First-principles data

Ti2TaNi2Al5 (P4/mbm), (101) surface, 3.6 Å film by HSE06 -> E_vac − E_VBM 4.06 eV
rhombohedral LaTlSSe(11-20) surface (R3m, No. 160), film thickness 6.4 Å by PBEsol -> E_vac − E_VBM 4.12 eV
Fr5Br2I3 (C2/m), (110) surface, 20.3 Å film by r²SCAN -> E_vac − E_VBM 5.30 eV
tetragonal Ag2ZnSiO4(100) surface (I-4, No. 82), film thickness 4.9 Å by HSE06 -> E_vac − E_VBM 6.31 eV
trigonal TiSnPtSe6 (P312, No. 149), free-standing 2D crystal, 1 monolayer by HISS+SOC -> E_vac − E_VBM 6.18 eV
Gd2SCl4 (C2/c), (001) surface, 6.8 Å film by HISS -> E_vac − E_VBM 6.48 eV
PtTe, (101) film, about 14 Å thick, with S for the outermost Te by BEEF-vdW -> E_vac − E_VBM 5.53 eV
MgCd2Se3 (P-3m1), (10-10) surface, 13.7 Å film by HSE06 -> E_vac − E_VBM 6.25 eV
orthorhombic Ba2SnBi2(100) surface (Cmc2_1, No. 36), film thickness 4.7 Å by r²SCAN -> E_vac − E_VBM 3.82 eV
Pt4S2Se3Te3, free-standing 2D crystal by vdW-DF-cx (remark: doubtful) -> E_vac − E_VBM 4.35 eV
orthorhombic LaInPo2(010) surface (Amm2, No. 38), film thickness 8.9 Å by HSE06 -> E_vac − E_VBM 4.63 eV
rhombohedral In4GaAs5(11-20) surface (R3m, No. 160), film thickness 8.5 Å by LAK -> E_vac − E_VBM 5.22 eV